Computed values

When a Mo atom occupying a Si lattice site in zircon-type hafnium(IV) silicate is calculated with r²SCAN with HSE06 band edges (remark: a further charge may be stable; the carriers may be the host's own; a charge may not be stable), the lowest value of q among the stable charge states is -4 e.
When EtOH adsorbed on Si(100)-(2×1), with one F on each dimer atom (molecular adsorbate, areal density 0.85 nm⁻²) is calculated with r²SCAN+rVV10 (remark: not checked against measurements), the ΔE_ads (negative means binding) is -0.64 eV.
When fcc Rh Σ3(112)[1-10] symmetrical tilt grain boundary with Sn solute (0.71 nm² per solute atom) is calculated with PBEsol (remark: the same calculation in r2SCAN missed its lab check), the solute binding energy at the most stable site relative to a substitutional site in bulk Rh, negative if bound is -0.38 eV.
We ran r²SCAN+rVV10 on an unsupported 8-cation-layer Hf0.5Zr0.5O2 (100) slab cleaved from the tetragonal P42/nmc phase (cations ordered in alternating Hf and Zr planes, 2 H2O added to each face of the 37 Å² surface cell, Miller indices for a 3.6 × 3.6 × 5.2 Å cell) (remark: not checked against measurements) and found that its mean metal–ligand bond distance ⟨d⟩ in metal layer 1 numbered from the surface and averaged over the two faces is 2.113 angstrom, its mean metal–ligand bond distance ⟨d⟩ in metal layer 2 numbered from the surface and averaged over the two faces is 2.164 angstrom, its mean metal–ligand bond distance ⟨d⟩ in metal layer 3 numbered from the surface and averaged over the two faces is 2.147 angstrom and its mean metal–ligand bond distance ⟨d⟩ in metal layer 4 numbered from the surface and averaged over the two faces is 2.154 angstrom.